Task: estimate the DFT (PBEsol) result for CdGaAlSe₂TeS (space group P1, no. 1) (remark: doubtful).
Answer: hole effective mass (harmonic mean over directions) 0.417 m₀

Q: What does DFT (r2SCAN) give for Be₂Ag₄SiGeS₈ (space group Amm2, no. 38) (remark: doubtful)?
A: The hole effective mass (harmonic mean over directions) is 0.591 m₀.

Task: estimate the DFT (PBEsol) result for CaSnN₂ (space group P4/nmm, no. 129) (remark: doubtful).
Answer: hole effective mass (harmonic mean over directions) 0.648 m₀

Task: estimate the rVV10 result for Bi4SSeTe4 (space group Cm).
Answer: hole effective mass (harmonic mean over directions) 0.165 m₀

Task: estimate the optPBE-vdW result for BaZrO3 (space group I4/mcm) (+6.75% shear strain between [100] and [001]) (remark: doubtful).
Answer: hole effective mass (harmonic mean over directions) 2.009 m₀

Q: What does DFT (PBEsol) give for Pb₂Mg₃S₄Se (space group R3m, no. 160)?
A: The hole effective mass (harmonic mean over directions) is 1.948 m₀.

Q: What does DFT (PBEsol) give for ZrGeO₄ (space group P4/nbm, no. 125) (remark: doubtful)?
A: The hole effective mass (harmonic mean over directions) is 2.774 m₀.

Task: estimate the TASK result for ZnHgSSe (space group P3m1, no. 156).
Answer: hole effective mass (harmonic mean over directions) 0.333 m₀

Task: estimate the DFT (PBEsol) result for Sr4GeS5 (space group I4/m) (remark: doubtful).
Answer: hole effective mass (harmonic mean over directions) 0.545 m₀

Q: What does DFT-LDA give for KCdCO₃H (space group P6̄m2, no. 187) (remark: doubtful)?
A: The hole effective mass (harmonic mean over directions) is 1.339 m₀.

Task: estimate the DFT (PBEsol) result for K4Li2AlGaP4 (space group I222) (-1.5% biaxial strain in the (001) plane) (remark: doubtful).
Answer: hole effective mass (harmonic mean over directions) 1.000 m₀

Q: What does DFT (PBEsol) give for Cd₂Mg₄Se₃S₃ (space group P1, no. 1)?
A: The hole effective mass (harmonic mean over directions) is 0.556 m₀.